Calculated properties

Compound & Symmetry & Theory & Remark & Result \\
\hline
AgInGeS4 & I-4, no. 82 & DFT-r2SCAN & signs depend on the cell's orientation & e14 coefficient 0.24 C/m2; e15 coefficient -0.04 C/m2; e31 coefficient -0.07 C/m2; e36 coefficient 0.17 C/m2 \\
Cu3MgScSe4 & P-43m, no. 215 & DFT-r2SCAN & signs depend on the cell's orientation & e14 coefficient 0.10 C/m2 \\
BaFe2S3 & Pm & r2SCAN and PBEsol+U & signs depend on the cell's orientation & e11 coefficient 0.08 C/m2; e12 coefficient 0.01 C/m2; e13 coefficient -0.05 C/m2; e15 coefficient -0.01 C/m2; e24 coefficient -0.06 C/m2; e26 coefficient 0.07 C/m2 \\
Al2CO (aluminum monoxycarbide) & Pna21, no. 33 & DFT-r2SCAN & signs depend on the cell's orientation & e15 coefficient -0.07 C/m2; e24 coefficient -0.27 C/m2; e31 coefficient -0.28 C/m2; e32 coefficient -0.43 C/m2; e33 coefficient 1.46 C/m2 \\
LaRhTe & F-43m, no. 216 & r2SCAN+rVV10 and r2SCAN & signs depend on the cell's orientation & e14 coefficient 0.15 C/m2 \\
Zn2(SeO4)(TeO3) & P21 & DFT-r2SCAN & signs depend on the cell's orientation & e14 coefficient 0.07 C/m2; e16 coefficient -0.04 C/m2; e21 coefficient -0.14 C/m2; e22 coefficient -0.80 C/m2; e23 coefficient 0.09 C/m2; e25 coefficient -0.16 C/m2 \\
LaMoO4Br & Pc, no. 7 & DFT-r2SCAN & signs depend on the cell's orientation & e11 coefficient 0.00 C/m2; e12 coefficient -0.01 C/m2; e13 coefficient 0.00 C/m2; e15 coefficient -0.05 C/m2; e24 coefficient -0.02 C/m2; e26 coefficient -0.01 C/m2 \\
BeCdSn2As4 & I-4, no. 82 & r2SCAN+rVV10 and r2SCAN & signs depend on the cell's orientation & e14 coefficient 0.01 C/m2; e15 coefficient 0.02 C/m2; e31 coefficient 0.03 C/m2; e36 coefficient 0.05 C/m2 \\
LaTiTaO6 & Pna21 & DFT-r2SCAN & signs depend on the cell's orientation & e15 coefficient 0.19 C/m2; e24 coefficient -0.06 C/m2; e31 coefficient 0.18 C/m2; e32 coefficient 0.06 C/m2; e33 coefficient 3.42 C/m2 \\
HfTe5 (hafnium pentatelluride) & Cm, no. 8 & r2SCAN+rVV10 and r2SCAN & signs depend on the cell's orientation & e31 coefficient 0.39 C/m2; e32 coefficient 0.07 C/m2; e33 coefficient 0.16 C/m2; e35 coefficient -0.06 C/m2 \\
ordered Mg0.5Cd0.5Se0.5S0.5 & P3m1, no. 156 & r2SCAN+rVV10 and r2SCAN & signs depend on the cell's orientation & e15 coefficient 0.16 C/m2; e22 coefficient -0.07 C/m2; e31 coefficient 0.22 C/m2; e33 coefficient -0.45 C/m2 \\
CaAlSiN3 (CASN) & P21, no. 4 & DFT-r2SCAN & signs depend on the cell's orientation & e14 coefficient 0.12 C/m2; e16 coefficient 0.19 C/m2; e21 coefficient 0.28 C/m2; e22 coefficient -0.38 C/m2; e23 coefficient 0.46 C/m2; e25 coefficient 0.01 C/m2 \\
ordered CdSe0.5S0.5 & P3m1, no. 156 & r2SCAN+rVV10 and r2SCAN & signs depend on the cell's orientation & e15 coefficient 0.18 C/m2; e22 coefficient -0.03 C/m2; e31 coefficient 0.21 C/m2; e33 coefficient -0.42 C/m2 \\
Ca2AsPO7 & Cm, no. 8 & DFT-r2SCAN & signs depend on the cell's orientation & e11 coefficient 0.77 C/m2; e12 coefficient 0.06 C/m2; e13 coefficient 0.09 C/m2; e15 coefficient -0.24 C/m2; e24 coefficient 0.26 C/m2; e26 coefficient -0.13 C/m2 \\
CaLa3Co2O8 & Cm & r2SCAN+U and HSE06 & signs depend on the cell's orientation & e31 coefficient -0.18 C/m2; e32 coefficient -0.15 C/m2; e33 coefficient -0.25 C/m2; e35 coefficient 0.09 C/m2 \\
Cu3B7O13Br & F-43c & r2SCAN and HSE06 & signs depend on the cell's orientation & e14 coefficient 0.54 C/m2 \\